Computed values

formula, case, method, remark, ⁶⁷Zn C_Q [MHz], quadrupolar asymmetry
amorphous InGaZnO₄ quenched at 270 K/ps, "Zn atom (bonded to 4 O; 3.94 Å from the defect) at interstitial H (charge +1; as a hydroxyl; nearest metals Ga at 2.3 Å, Ga at 2.7 Å, Zn at 2.7 Å, In at 2.8 Å and Zn at 3.0 Å)", DFT-r2SCAN, such values missed their lab check; a learned potential made the glass, -24.6, 0.48